First-principles data

SevenNet-l3i5 (machine-learned potential) run on As2GaIn3Sb2 (Cm, monoclinic) finished: transverse speed of sound in a polycrystal = 1.789 km/s, elastic Debye temperature = 189.2 K
PET-OMat-S (machine-learned potential) run on AlGa3S3SeTe2 (Cm, monoclinic) finished: transverse speed of sound in a polycrystal = 2.057 km/s, elastic Debye temperature = 225.9 K
PBEsol run on BiFe2NaO6 (R3, rhombohedral) finished: transverse speed of sound in a polycrystal = 2.837 km/s, elastic Debye temperature = 433.1 K
r2SCAN run on IrPt (Pmmn, orthorhombic) finished: transverse speed of sound in a polycrystal = 2.560 km/s, elastic Debye temperature = 347.0 K
PET-OMAD-S (machine-learned potential) run on ordered Mg0.25Cd0.75As2 (C222, orthorhombic) finished: transverse speed of sound in a polycrystal = 1.775 km/s, elastic Debye temperature = 203.6 K
r2SCAN run on ordered AlP0.6As0.4 (I-4m2, tetragonal) finished: transverse speed of sound in a polycrystal = 4.104 km/s, elastic Debye temperature = 489.0 K
PET-MAD-S 1.6 (machine-learned potential) run on AsSbSiZn (I212121, orthorhombic) finished: transverse speed of sound in a polycrystal = 2.728 km/s, elastic Debye temperature = 310.6 K
HSE06 run on AlCuPtRh (Pmmm, orthorhombic) finished: transverse speed of sound in a polycrystal = 2.617 km/s, elastic Debye temperature = 368.4 K
PBEsol+D4 run on K2Li4PSb (Pmm2, orthorhombic) finished: transverse speed of sound in a polycrystal = 2.410 km/s, elastic Debye temperature = 277.5 K
MACE-MPA-0 (machine-learned potential) run on Ir4La2NbTa3 (C222, orthorhombic) finished: transverse speed of sound in a polycrystal = 1.816 km/s, elastic Debye temperature = 218.6 K
HSE06 run on ZnIn3AsS4 (P1) finished: transverse speed of sound in a polycrystal = 2.136 km/s, elastic Debye temperature = 237.9 K
PBEsol run on AlCu2InO4 (P2/m, monoclinic) finished: transverse speed of sound in a polycrystal = 3.050 km/s, elastic Debye temperature = 448.7 K
MACE-MPA-0 (machine-learned potential) run on Ge2HfO8Zr (I-4m2, tetragonal) finished: transverse speed of sound in a polycrystal = 3.506 km/s, elastic Debye temperature = 510.4 K
PBEsol run on ReCoB2 (Amm2) finished: transverse speed of sound in a polycrystal = 3.349 km/s, elastic Debye temperature = 540.0 K
PET-MAD-S 1.6 (machine-learned potential) run on Zn2SnSiSb3P (P1) finished: transverse speed of sound in a polycrystal = 2.439 km/s, elastic Debye temperature = 269.1 K
PET-OMAD-S (machine-learned potential) run on K2SSe3Tl2 (Fmm2, orthorhombic) finished: transverse speed of sound in a polycrystal = 1.359 km/s, elastic Debye temperature = 149.2 K
PBEsol run on BaCa4Sn4Sr3 (Pm, monoclinic) finished: transverse speed of sound in a polycrystal = 2.198 km/s, elastic Debye temperature = 222.9 K
SevenNet-l3i5 (machine-learned potential) run on Cl4PbSn (P-1, triclinic) finished: transverse speed of sound in a polycrystal = 1.184 km/s, elastic Debye temperature = 124.5 K
PBEsol run on Cr3Co4Ge2 (P-3m1) finished: transverse speed of sound in a polycrystal = 2.930 km/s, elastic Debye temperature = 437.7 K
PET-OMAD-S (machine-learned potential) run on Ca3InPd4 (Im-3m, cubic) finished: transverse speed of sound in a polycrystal = 1.792 km/s, elastic Debye temperature = 223.8 K
MACE-MPA-0 (machine-learned potential) run on AgLiPdY3 (I4/mmm, tetragonal) finished: transverse speed of sound in a polycrystal = 2.125 km/s, elastic Debye temperature = 246.2 K
PBEsol run on O7Si2SrZr (C2, monoclinic) finished: transverse speed of sound in a polycrystal = 3.833 km/s, elastic Debye temperature = 544.5 K
MACE-MPA-0 (machine-learned potential) run on Al3C2NTi6 (Cm, monoclinic) finished: transverse speed of sound in a polycrystal = 4.702 km/s, elastic Debye temperature = 649.4 K
LDA run on NbW3 (Immm, orthorhombic) finished: transverse speed of sound in a polycrystal = 2.794 km/s, elastic Debye temperature = 371.3 K
MACE-MPA-0 (machine-learned potential) run on Ca6HfSSe7 (I4mm, tetragonal) finished: transverse speed of sound in a polycrystal = 2.658 km/s, elastic Debye temperature = 290.6 K
PET-OMat-S (machine-learned potential) run on Ba3SrC8 (C2) finished: transverse speed of sound in a polycrystal = 1.683 km/s, elastic Debye temperature = 199.7 K
PET-OMat-S (machine-learned potential) run on HfSn2Ta5 (P-4m2, tetragonal) finished: transverse speed of sound in a polycrystal = 1.649 km/s, elastic Debye temperature = 207.1 K
PET-OMat-S (machine-learned potential) run on Y6In2GaP3 (C2/m) finished: transverse speed of sound in a polycrystal = 2.626 km/s, elastic Debye temperature = 294.3 K
PBEsol run on MgCd2ZnO4 (Imma) finished: transverse speed of sound in a polycrystal = 2.918 km/s, elastic Debye temperature = 435.3 K
PBEsol run on Ga2NbNi8Ti (P-1, triclinic) finished: transverse speed of sound in a polycrystal = 2.796 km/s, elastic Debye temperature = 410.7 K
HSE06 run on CuLi3 (Pmm2, orthorhombic) finished: transverse speed of sound in a polycrystal = 1.883 km/s, elastic Debye temperature = 252.8 K
PBEsol run on Gd2In3La (P4/mmm, tetragonal) finished: transverse speed of sound in a polycrystal = 1.865 km/s, elastic Debye temperature = 207.1 K